DFT results

## La,Y-codoped m-HfO2 (P21/c), 3.12% La and 3.12% Y per cation site, compensating V_O on 1.56% of O sites, relaxed lattice parameters and positions (zero stress), one Hf30LaYO63 SQS, no configurational averaging
r2SCAN+rVV10 results
effective coordination number of La: 5.8
mean bond length of La: 2.359 Å
effective coordination number of Hf: 6.6
mean bond length of Hf: 2.125 Å
effective coordination number of Y: 6.8
mean bond length of Y: 2.250 Å

## La-doped polar orthorhombic HfO2 (Pca2₁) with La on 6.25% of cation sites and charge-compensating vacancies on 1.56% of O sites, lattice-matched to the polar phase's (001) plane under +1% biaxial strain, own minimum-energy orientation, cation disorder from a single Hf30La2O63 SQS
r2SCAN+rVV10 results
effective coordination number of La: 6.5
mean bond length of La: 2.392 Å
effective coordination number of Hf: 6.6
mean bond length of Hf: 2.132 Å
effective coordination number of O: 3.3
mean bond length of O: 2.137 Å